Relaxed structures from a DFT study of P on As's site at the As core of the 30° Shockley partial in GaAs (F-43m)

They can include metastable forms and reference structures, such as a clean host or a free molecule. Learned potentials proposed many of the starting structures, and made any amorphous part.

The defect in the dipole's cell (As287Ga288P, charge +2), relaxed in r2SCAN:
576
Lattice="21.4436 -19.6645 0.9696 20.3312 19.6645 -0.8532 0 0 16.0337" pbc="T T T"
As 12.493 9.407 -0.361
Ga 28.731 10.237 -0.289
As 17.19 6.13 -0.186
As 24.153 6.126 -0.154
Ga 19.511 6.939 -0.154
Ga 26.46 6.942 -0.206
As 19.485 9.395 -0.169
As 26.432 9.396 -0.214
Ga 14.826 10.213 -0.236
Ga 21.802 10.206 -0.164
As 14.854 12.676 -0.209
Ga 24.114 13.477 -0.158
As 21.913 2.853 -0.071
Ga 17.253 3.676 -0.117
Ga 24.219 3.672 -0.097
As 21.804 12.663 -0.13
Ga 17.184 13.486 -0.14
As 17.253 15.945 -0.051
As 24.14 15.932 -0.082
Ga 22.026 0.399 0.048
Ga 19.583 16.778 -0.028
As 12.957 -0.476 0.143
Ga 15.203 0.401 0.055
Ga 26.863 -2.86 0.24
Ga 12.923 -2.946 0.294
As 29.295 -6.937 0.403
As 31.643 -3.588 0.396
Ga 10.729 -6.225 0.469
Ga 31.623 -6.071 0.496
P 10.748 -3.883 0.47
As 8.404 -6.991 0.592
Ga 6.104 -2.904 0.714
Ga 33.997 -2.812 0.858
As 6.143 -0.43 0.856
Ga 3.906 0.445 0.964
As 41.226 -0.422 1.098
Ga 38.935 0.413 1.164
As 4.222 2.886 1.202
As 34.164 -0.37 1.287
Ga 6.585 3.686 1.264
As 6.638 6.144 1.369
Ga 34.489 3.749 1.506
As 34.528 6.191 1.541
Ga 8.983 6.93 1.557
Ga 11.327 10.252 1.617
As 11.426 2.808 1.683
As 32.192 2.991 1.679
As 13.687 6.13 1.72
Ga 29.91 6.998 1.673
As 29.891 9.438 1.693
As 9.588 -0.634 1.759
Ga 13.741 3.674 1.798
As 27.623 6.135 1.79
Ga 16.014 6.944 1.803
Ga 22.99 6.936 1.85
As 15.998 9.402 1.781
As 22.96 9.39 1.836
Ga 18.322 10.212 1.832
Ga 25.27 10.202 1.799
As 25.263 12.654 1.828
As 18.43 2.857 1.911
As 25.383 2.856 1.912
Ga 20.743 3.67 1.92
Ga 27.682 3.679 1.852
As 20.677 6.124 1.859
As 18.338 12.671 1.868
Ga 20.657 13.487 1.884
Ga 23.028 16.775 1.95
As 23.219 -0.419 2.05
As 30.044 -0.412 1.956
Ga 25.521 0.402 2.011
As 20.712 15.945 1.971
As 16.272 -0.415 2.115
Ga 11.766 0.396 2.075
Ga 18.572 0.407 2.071
As 18.731 -16.788 2.21
Ga 21.042 -15.955 2.172
As 21.042 -3.683 2.192
Ga 16.395 -2.868 2.212
Ga 23.357 -2.871 2.194
As 21.109 -13.5 2.254
Ga 16.5 -12.667 2.314
Ga 23.43 -12.682 2.262
As 16.504 -10.218 2.339
As 23.452 -10.225 2.292
Ga 18.814 -9.404 2.294
Ga 25.778 -9.413 2.335
As 18.791 -6.951 2.276
As 25.769 -6.956 2.309
Ga 21.104 -6.138 2.26
As 14.099 -3.706 2.301
As 28.053 -3.68 2.287
Ga 30.374 -2.825 2.323
Ga 14.155 -6.158 2.355
Ga 28.095 -6.137 2.38
Ga 9.588 -3.034 2.358
Ga 32.169 0.651 2.385
As 30.449 -10.258 2.485
Ga 11.872 -9.427 2.46
As 11.854 -6.98 2.484
As 32.792 -6.935 2.535
Ga 7.234 -6.2 2.608
As 7.27 -3.757 2.655
Ga 7.498 0.408 2.744
Ga 35.133 -6.153 2.753
As 35.19 -3.692 2.843
Ga 37.544 -2.891 2.93
As 2.834 -0.423 2.972
Ga 0.551 0.423 3.035
As 37.79 -0.436 3.149
Ga 35.504 0.367 3.255
As 7.798 2.823 3.256
As 35.617 2.856 3.464
Ga 10.17 3.587 3.609
As 10.163 6.072 3.594
Ga 33.378 6.996 3.561
As 12.493 9.405 3.648
Ga 31.086 3.847 3.692
As 31.051 6.261 3.681
Ga 12.491 6.93 3.699
Ga 28.736 10.225 3.717
As 14.925 2.854 3.846
As 28.843 2.859 3.844
As 17.187 6.126 3.824
Ga 26.464 6.948 3.799
As 19.488 9.396 3.838
As 26.431 9.399 3.793
Ga 14.824 10.218 3.773
Ga 21.805 10.21 3.844
As 14.845 12.683 3.803
Ga 24.131 13.488 3.849
As 21.916 2.854 3.934
Ga 17.25 3.671 3.895
Ga 24.22 3.67 3.91
As 24.158 6.125 3.852
Ga 19.509 6.938 3.855
As 21.817 12.669 3.877
Ga 17.176 13.487 3.874
As 24.191 15.948 3.919
Ga 22.06 0.402 4.044
Ga 28.916 0.378 3.981
As 17.235 15.946 3.97
Ga 19.562 16.775 3.986
As 19.764 -0.416 4.065
As 26.629 -0.423 4.059
Ga 15.053 0.41 4.09
As 22.185 -16.78 4.172
Ga 17.577 -15.962 4.228
Ga 24.515 -15.949 4.181
As 17.568 -3.688 4.214
As 24.531 -3.69 4.222
Ga 19.873 -2.87 4.185
As 12.73 -0.437 4.199
As 17.642 -13.503 4.303
As 24.586 -13.495 4.27
Ga 19.952 -12.681 4.266
Ga 26.919 -12.684 4.332
As 19.968 -10.224 4.296
Ga 22.285 -9.409 4.292
As 15.328 -6.963 4.343
As 22.268 -6.953 4.274
Ga 17.631 -6.141 4.281
Ga 24.59 -6.145 4.298
Ga 12.939 -2.887 4.301
Ga 26.851 -2.868 4.256
As 13.046 -10.231 4.434
As 26.952 -10.222 4.352
Ga 15.35 -9.411 4.353
As 29.299 -6.934 4.41
As 31.66 -3.585 4.401
Ga 29.287 -9.407 4.461
Ga 10.673 -6.141 4.486
Ga 31.63 -6.069 4.501
As 10.636 -3.664 4.483
As 8.384 -6.992 4.599
Ga 6.183 -2.902 4.71
As 6.417 -0.438 4.815
Ga 34.038 -2.848 4.853
Ga 4.093 0.419 4.934
Ga 32.253 0.647 4.869
As 41.154 -0.423 5.127
Ga 38.865 0.416 5.206
As 4.25 2.875 5.199
As 34.379 -0.434 5.284
Ga 6.6 3.678 5.256
As 6.648 6.139 5.365
Ga 34.51 3.755 5.483
As 34.535 6.196 5.547
As 32.228 2.972 5.643
Ga 8.988 6.931 5.559
Ga 11.327 10.255 5.625
As 11.385 2.787 5.714
As 13.675 6.115 5.734
Ga 29.904 7.005 5.711
As 29.89 9.441 5.713
Ga 13.722 3.651 5.816
Ga 27.673 3.682 5.831
As 27.617 6.138 5.798
Ga 16.006 6.936 5.812
As 15.995 9.396 5.787
As 22.958 9.388 5.844
Ga 18.321 10.207 5.839
Ga 25.268 10.197 5.809
As 25.257 12.648 5.842
As 18.437 2.858 5.916
As 25.376 2.854 5.921
Ga 20.748 3.671 5.927
As 20.679 6.124 5.865
Ga 22.992 6.934 5.855
As 18.342 12.667 5.872
Ga 20.661 13.486 5.887
Ga 23.039 16.781 5.94
As 30.242 -0.355 5.951
Ga 18.593 0.408 6.043
Ga 25.484 0.4 6.05
As 20.722 15.945 5.966
As 16.301 -0.42 6.062
As 23.192 -0.422 6.077
As 18.716 -16.785 6.223
Ga 21.032 -15.952 6.184
As 21.037 -3.685 6.205
Ga 16.409 -2.873 6.211
Ga 23.35 -2.874 6.206
As 21.104 -13.497 6.264
Ga 16.505 -12.665 6.321
Ga 23.425 -12.674 6.272
As 23.453 -10.218 6.3
Ga 18.814 -9.403 6.305
Ga 25.78 -9.406 6.345
As 18.788 -6.95 6.29
As 25.778 -6.947 6.317
Ga 14.161 -6.162 6.348
Ga 21.101 -6.139 6.272
As 14.118 -3.709 6.287
As 28.076 -3.66 6.291
Ga 30.402 -2.788 6.322
Ga 11.626 0.386 6.272
As 16.505 -10.215 6.351
Ga 11.877 -9.443 6.442
As 11.864 -7.002 6.437
Ga 28.107 -6.123 6.387
As 30.451 -10.258 6.491
As 32.789 -6.934 6.546
Ga 7.228 -6.214 6.628
Ga 9.524 -3.007 6.615
As 7.226 -3.774 6.71
Ga 35.128 -6.151 6.774
As 35.176 -3.689 6.879
As 2.874 -0.415 6.911
Ga 7.353 0.438 6.944
Ga 37.524 -2.879 6.952
Ga 0.584 0.424 6.991
As 37.706 -0.417 7.205
As 9.517 -0.615 7.252
Ga 35.408 0.443 7.343
As 7.759 2.856 7.286
As 35.598 2.902 7.484
Ga 10.148 3.606 7.631
As 10.154 6.084 7.605
Ga 33.373 6.995 7.571
Ga 31.088 3.728 7.679
As 31.071 6.179 7.681
Ga 12.487 6.934 7.708
As 12.493 9.408 7.656
Ga 28.723 10.223 7.728
As 28.815 2.882 7.843
As 17.193 6.134 7.831
Ga 26.457 6.936 7.811
As 19.486 9.397 7.848
As 26.425 9.388 7.803
Ga 14.827 10.214 7.781
As 14.855 12.677 7.808
Ga 29.001 0.437 7.916
As 14.946 2.853 7.852
As 21.912 2.852 7.946
Ga 17.259 3.682 7.899
Ga 24.218 3.669 7.92
As 24.15 6.123 7.862
Ga 19.513 6.941 7.862
Ga 21.803 10.207 7.852
As 21.805 12.664 7.887
Ga 17.185 13.487 7.877
Ga 24.115 13.477 7.859
As 24.14 15.933 7.935
As 26.7 -0.411 8.036
As 17.255 15.946 7.966
Ga 19.586 16.778 7.989
As 19.723 -0.415 8.084
Ga 15.213 0.414 8.071
Ga 22.026 0.398 8.065
As 22.193 -16.781 8.171
Ga 17.577 -15.956 8.245
Ga 24.523 -15.952 8.178
As 17.56 -3.684 8.23
As 24.54 -3.683 8.228
Ga 19.866 -2.868 8.197
As 12.968 -0.456 8.159
As 17.64 -13.499 8.315
As 24.59 -13.497 8.269
Ga 19.951 -12.679 8.277
Ga 26.925 -12.693 8.333
As 19.971 -10.223 8.305
Ga 22.288 -9.407 8.302
As 22.273 -6.951 8.282
Ga 17.62 -6.139 8.293
Ga 24.595 -6.14 8.305
Ga 12.986 -2.917 8.306
Ga 26.862 -2.86 8.256
As 13.029 -10.22 8.449
As 26.953 -10.229 8.359
Ga 15.339 -9.411 8.363
As 15.313 -6.959 8.354
As 29.295 -6.937 8.42
As 31.642 -3.588 8.413
Ga 29.286 -9.411 8.468
Ga 10.729 -6.304 8.486
Ga 31.623 -6.071 8.513
As 10.756 -3.894 8.49
As 8.392 -7.007 8.608
Ga 6.103 -2.898 8.73
Ga 33.997 -2.812 8.875
As 6.142 -0.425 8.872
Ga 3.905 0.446 8.981
As 41.226 -0.422 9.115
Ga 38.935 0.413 9.18
As 4.22 2.888 9.218
As 34.164 -0.369 9.304
Ga 6.582 3.69 9.281
As 6.637 6.147 9.386
Ga 34.489 3.75 9.524
As 34.527 6.192 9.56
Ga 8.983 6.931 9.574
Ga 11.328 10.253 9.634
As 11.426 2.81 9.7
As 32.192 2.991 9.696
As 13.687 6.132 9.738
Ga 29.909 6.996 9.69
As 29.891 9.435 9.71
As 9.582 -0.622 9.78
Ga 13.742 3.675 9.815
As 27.622 6.133 9.807
Ga 16.014 6.945 9.821
As 15.999 9.403 9.798
Ga 18.323 10.213 9.849
Ga 25.269 10.201 9.816
As 25.262 12.654 9.845
As 18.431 2.858 9.928
As 25.382 2.855 9.929
Ga 20.744 3.671 9.938
Ga 27.681 3.677 9.869
As 20.677 6.125 9.876
Ga 22.99 6.936 9.867
As 22.959 9.39 9.853
As 18.339 12.672 9.885
Ga 20.658 13.487 9.901
As 30.044 -0.412 9.972
Ga 25.521 0.401 10.029
As 20.715 15.946 9.989
Ga 23.032 16.776 9.97
As 16.275 -0.415 10.132
As 23.219 -0.419 10.067
Ga 11.765 0.397 10.093
Ga 18.574 0.408 10.088
As 18.731 -16.788 10.227
Ga 21.042 -15.954 10.189
As 21.041 -3.683 10.211
Ga 16.407 -2.868 10.236
Ga 23.356 -2.872 10.212
As 21.109 -13.5 10.271
Ga 16.499 -12.667 10.332
Ga 23.429 -12.682 10.279
As 23.452 -10.225 10.309
Ga 18.813 -9.404 10.311
As 18.79 -6.95 10.294
As 25.769 -6.956 10.325
Ga 21.104 -6.138 10.277
As 14.115 -3.704 10.325
As 28.052 -3.68 10.303
Ga 30.373 -2.825 10.34
As 16.504 -10.218 10.356
Ga 25.778 -9.414 10.351
Ga 14.156 -6.158 10.37
Ga 28.095 -6.137 10.397
Ga 9.557 -3.009 10.429
Ga 32.169 0.651 10.402
As 30.45 -10.258 10.501
Ga 11.876 -9.44 10.485
As 11.861 -6.998 10.511
As 32.793 -6.935 10.552
Ga 7.234 -6.202 10.627
As 7.252 -3.757 10.681
Ga 35.133 -6.152 10.77
Ga 7.496 0.417 10.76
As 35.191 -3.692 10.859
Ga 37.545 -2.891 10.946
As 2.835 -0.423 10.989
Ga 0.551 0.423 11.052
As 37.79 -0.436 11.166
Ga 35.505 0.366 11.272
As 7.796 2.83 11.273
As 35.617 2.856 11.481
Ga 10.17 3.587 11.626
As 10.163 6.072 11.611
Ga 33.378 6.996 11.584
Ga 31.087 3.847 11.709
As 31.051 6.261 11.699
Ga 12.491 6.93 11.716
As 12.493 9.405 11.665
Ga 28.736 10.225 11.733
As 17.187 6.126 11.841
Ga 26.464 6.947 11.816
As 26.431 9.399 11.81
Ga 14.824 10.218 11.79
As 14.845 12.683 11.82
As 14.924 2.854 11.863
As 28.843 2.859 11.862
Ga 17.25 3.671 11.912
Ga 24.22 3.67 11.927
As 24.158 6.125 11.869
Ga 19.508 6.938 11.872
As 19.488 9.396 11.855
Ga 21.805 10.21 11.861
As 21.817 12.669 11.894
Ga 17.176 13.487 11.891
Ga 24.131 13.488 11.867
As 24.192 15.948 11.943
Ga 28.916 0.378 11.998
As 21.916 2.854 11.952
As 17.235 15.946 11.987
Ga 19.562 16.775 12.003
As 19.764 -0.417 12.083
As 26.629 -0.423 12.076
Ga 15.053 0.409 12.105
Ga 22.06 0.401 12.062
As 22.185 -16.78 12.189
Ga 17.578 -15.962 12.245
Ga 24.515 -15.949 12.198
As 17.569 -3.688 12.242
As 24.532 -3.69 12.239
Ga 19.874 -2.87 12.207
As 12.73 -0.438 12.215
As 17.642 -13.503 12.321
As 24.586 -13.495 12.287
Ga 19.952 -12.681 12.282
Ga 26.919 -12.683 12.35
As 19.968 -10.224 12.313
Ga 22.286 -9.409 12.309
As 22.268 -6.954 12.291
Ga 17.632 -6.141 12.3
Ga 24.59 -6.145 12.315
Ga 12.938 -2.888 12.318
Ga 26.851 -2.868 12.273
As 26.952 -10.222 12.37
Ga 15.349 -9.411 12.372
As 15.328 -6.962 12.36
As 29.299 -6.934 12.427
As 31.66 -3.585 12.417
As 13.047 -10.231 12.463
Ga 29.287 -9.407 12.479
Ga 10.673 -6.141 12.503
Ga 31.63 -6.069 12.518
As 10.636 -3.664 12.528
As 8.384 -6.992 12.617
Ga 6.184 -2.902 12.737
As 6.418 -0.438 12.83
Ga 34.038 -2.849 12.869
Ga 32.253 0.647 12.886
Ga 4.094 0.419 12.952
As 41.154 -0.423 13.144
Ga 38.865 0.416 13.223
As 4.25 2.875 13.217
As 34.379 -0.435 13.3
Ga 6.6 3.677 13.276
As 6.648 6.139 13.383
Ga 34.51 3.754 13.501
As 34.536 6.194 13.567
Ga 8.988 6.93 13.576
Ga 11.327 10.254 13.642
As 11.383 2.783 13.731
As 32.229 2.972 13.66
Ga 29.904 7.007 13.729
As 29.89 9.444 13.73
Ga 13.72 3.648 13.833
Ga 27.673 3.684 13.848
As 13.674 6.113 13.751
As 27.618 6.14 13.815
Ga 16.005 6.934 13.829
As 15.995 9.395 13.804
Ga 25.269 10.197 13.826
As 18.435 2.857 13.934
As 25.376 2.855 13.938
Ga 20.747 3.67 13.945
As 20.679 6.124 13.882
Ga 22.992 6.934 13.872
As 22.959 9.388 13.862
Ga 18.321 10.206 13.856
As 25.256 12.647 13.86
As 18.341 12.666 13.889
Ga 20.66 13.486 13.904
As 30.243 -0.355 13.968
As 20.72 15.945 13.985
Ga 23.037 16.781 13.96
As 16.298 -0.422 14.079
As 23.192 -0.422 14.094
Ga 18.591 0.406 14.06
Ga 25.484 0.401 14.067
As 18.717 -16.786 14.24
Ga 21.032 -15.952 14.201
As 21.039 -3.685 14.225
Ga 16.397 -2.873 14.236
Ga 23.352 -2.874 14.224
As 21.104 -13.497 14.281
Ga 16.506 -12.665 14.338
Ga 23.425 -12.674 14.289
As 23.453 -10.218 14.317
Ga 18.815 -9.404 14.322
As 18.789 -6.95 14.308
As 25.778 -6.947 14.334
Ga 21.102 -6.139 14.29
As 14.101 -3.709 14.314
As 28.077 -3.66 14.308
Ga 30.403 -2.788 14.338
Ga 11.625 0.382 14.289
As 16.506 -10.215 14.369
Ga 25.781 -9.406 14.362
Ga 14.159 -6.16 14.363
Ga 28.107 -6.123 14.404
As 30.451 -10.259 14.508
Ga 11.872 -9.429 14.467
As 11.858 -6.984 14.464
As 32.789 -6.934 14.563
Ga 7.227 -6.215 14.647
As 7.24 -3.776 14.734
Ga 9.551 -3.032 14.682
Ga 35.128 -6.151 14.791
As 35.175 -3.69 14.896
As 2.874 -0.416 14.928
Ga 37.524 -2.879 14.968
Ga 0.584 0.424 15.008
Ga 7.355 0.429 14.961
As 37.707 -0.418 15.222
As 9.52 -0.627 15.273
As 7.761 2.849 15.302
Ga 35.408 0.442 15.36
As 35.599 2.901 15.501
Ga 10.149 3.604 15.648
As 10.154 6.082 15.622
Ga 33.372 6.997 15.587
Ga 31.088 3.728 15.696
As 31.071 6.181 15.698
Ga 12.487 6.933 15.725
Ga 29.001 0.438 15.933
As 14.94 2.844 15.869
As 28.816 2.883 15.86
As 19.722 -0.414 16.1
As 26.7 -0.41 16.052
As 22.194 -16.781 16.188
Ga 24.523 -15.952 16.196
As 17.558 -3.684 16.247
As 24.542 -3.683 16.245
Ga 19.864 -2.867 16.214
Ga 17.577 -15.957 16.262
As 17.641 -13.5 16.332
As 24.59 -13.498 16.287
Ga 19.952 -12.68 16.294
As 19.972 -10.223 16.322
Ga 22.289 -9.407 16.319
As 22.274 -6.951 16.299
Ga 17.619 -6.14 16.31
Ga 24.596 -6.139 16.322
Ga 26.925 -12.694 16.351
As 26.953 -10.23 16.376
Ga 15.339 -9.409 16.38
As 15.311 -6.957 16.371
As 13.029 -10.217 16.466
Ga 29.286 -9.411 16.485
